Calculated properties

When LaPdAuAl2 (P4/nmm) is calculated with r2SCAN meta-GGA, the field gradient Vzz (Au) is -8.98 ×10²¹ V/m² and the field gradient's asymmetry (Au) is 0.00.
When HfTi2Bi (P4/mmm) is calculated with r2SCAN + SOC, the magnetic anisotropy constant is -2.83 MJ/m³ and the magnetic anisotropy energy is -0.72 meV per magnetic atom.
We ran r2SCAN meta-GGA on MgCr2B6 (Immm) and found that its energy above hull is 71 meV/atom.
When Sr10(PO4)6S (P-3) (at 300 K) is calculated with r2SCAN meta-GGA, the four phonon percent of heat carrying phonons scattering is 24 and the tunnelling percent of conductivity is 37.
When electrons in the conduction band of BaCaAlF7 (P2/c) is calculated with HSE06 + SOC, the Seebeck coefficient at 300 K (doping 1e+18 per cm³) is -410 μV/K, the Seebeck coefficient at 300 K (doping 1e+19 per cm³) is -218 μV/K and the Seebeck coefficient at 300 K (doping 1e+20 per cm³) is -71 μV/K.
When Ta4Co4Ir5 (I4/m) is calculated with r2SCAN + SOC, the magnetic anisotropy constant is 0.40 MJ/m³, the magnetic anisotropy energy is 0.12 meV per magnetic atom, the magnetic anisotropy field is 2.6 T, the magnetic hardness parameter is 1.83 and the bound on the energy product is 30 kJ/m³.
When Si substituting for Ge (Si(Ge)) in rutile GeO2 (P42/mnm) (in the growth regime where the defect forms most readily) is calculated with r2SCAN with HSE06 band edges, the formation energy with Fermi level in mid gap is 0.69 eV.
We ran r2SCAN meta-GGA on amorphous Ge7Te54S39 and found that its static dielectric constant is 19.446.
We ran r2SCAN with HSE06 band edges on Gd substituting for Ag (Gd(Ag)) in SrAgAsO4 (Cmcm) (chemical potential limit: equilibrium with host decomposition phases) and found that its formation energy with Fermi level in mid gap is 2.34 eV.
When PbCl2(100) covered by YPt3(100) is calculated with r2SCAN+rVV10 with HSE06 band edges (remark: this method failed a lab check: a barrier's change between two metals on one substrate), the electron barrier is 0.69 eV.
We ran r2SCAN meta-GGA on Ta2Mn3Ir (R-3m) and found that its field gradient's asymmetry (Mn) is 0.37.
We ran r2SCAN+rVV10 on Rb2HgZn2Br6 (P-1) and found that its field gradient Vzz (Hg) is -7.11 ×10²¹ V/m² and its field gradient's asymmetry (Hg) is 0.62.